DFT (PBEsol) gives AuIrSe2 [R-3m] a lowest zone-centre optic mode frequency (negative when imaginary) of 64.76 cm⁻¹. PET-MAD-S 1.6 (machine-learned potential) gives Y3Sc2Al2N7 [R-3m] a bulk modulus B0 of 179 GPa. rMS-RPBEl predicts that vanadium zirconium nitride (V2ZrN) [#65] has a heat of formation of -0.68 eV atom⁻¹. PET-OMAD-S (machine-learned potential) predicts that Br1 F2 Na1 [#194] (remark: without LO-TO splitting) has a highest-frequency Γ mode without LO–TO splitting of 515 cm⁻¹. evGW0@r2SCAN predicts that copper cadmium gallium selenide (CuCd2GaSe4) [#121] (on the lattice of CuHg2GaSe4) has a calculated minimum vertical band gap of 0.748 eV. MACE-MPA-0 (machine-learned potential) gives silver aluminum boride (AgAlB4) [#191] a mean atomic volume of 9.0 Å³ per atom. HSE06 hybrid DFT predicts that Al3 Ga4 N1 P6 [#160] has a calculated E_gap of 1.18 eV. rev-vdW-DF2 predicts that hafnium zirconium niobium telluride (HfZrNbTe6) [#156] has a mean atomic volume of 29.6 Å³ per atom. BEEF-vdW gives LaPd2Au [R-3m] an electronic DOS in a window of about ±0.2 eV centered on the Fermi energy of 0.420 states/eV per atom and a mean Fermi speed of 6.055 10⁵ m/s. r2SCAN meta-GGA gives Ba2 Br1 C1 Cl1 N2 [#8] a ρ of 3.933 g/cm3, an avg. NN distance rNN of 2.247 Å, a unit-cell parameter a of 10.21 Å, a cell length b of 4.633 Å, a unit cell dimension c of 7.730 Å and an interaxial angle β in the conventional cell of 96.63 deg. DFT (PBEsol) predicts that Cs1 F6 Rb2 Sb1 [#146] has an elastic stiffness coefficient c44 of 8.50 GPa, a maximum zone-centre phonon frequency ω_max of the modelled cell of 437.9 cm⁻¹, an alloy formation enthalpy from the R3 parent compounds Rb3SbF6 and Cs3SbF6 of 1.347 meV/atom, a Poisson's ratio from the Hill-averaged bulk and shear moduli of 0.340, a vL (polycrystal) of 2.702 km/s and a transverse wave speed cT in a polycrystalline solid of 1.331 km/s. r2SCAN meta-GGA predicts that Au1 Ge4 Ni4 Pd1 Rh2 [#107] (-0.8% biaxial strain in the (001) plane) has a calculated E_gap of 0.00 eV. MACE-MPA-0 (machine-learned potential) predicts that PdCu2 intermetallic [#12] (-1.2% uniaxial strain along [100]) has a mean atomic volume of 13.2 Å³ per atom. r2SCAN meta-GGA gives Ru3RhSn8 intermetallic [#89] a mean atomic volume of 19.6 Å³ per atom. HSE06+D3 gives Br1 Ga1 S1 [#31] a mean atomic volume of 26.7 Å³ per atom. evGW0@r2SCAN gives ordered In0.75Al0.25As0.5Sb0.5 [#25] a calculated E_gap of 0.56 eV. r2SCAN meta-GGA gives potassium zinc lead oxide (K2ZnPbO4) [#10] (remark: without LO-TO splitting) a highest-frequency Γ mode without LO–TO splitting of 514 cm⁻¹. DFT (PBEsol) predicts that CaZr2SO8 [Cmmm] has an effective mass of electrons of 0.91 m_e. r2SCAN meta-GGA predicts that Nb3Ru6MnFe2 [Immm] has a mean atomic volume of 14.6 Å³ per atom. SCAN+rVV10 predicts that cesium rubidium osmium oxide (CsRbOsO4) [#82] has a heat of formation of -1.47 eV atom⁻¹. MN15-L gives I2Br [C2] (+3% uniaxial strain along [010]) a calculated E_gap of 1.68 eV. r2SCAN meta-GGA gives ordered CuS0.4Se0.2Te0.4 [#160] (remark: doubtful: two programs disagree under PBEsol) a unit cell dimension c of 49.49 Å. HSE06 hybrid DFT predicts that TaVMo2 intermetallic [#65] has a calculated E_gap of 0.00 eV. DFT (PBEsol) gives Pb3 Se1 Sn2 Te4 [#166] (-0.8% biaxial strain in the (11-20) plane) (remark: without LO-TO splitting) a highest-frequency Γ mode without LO–TO splitting of 138 cm⁻¹.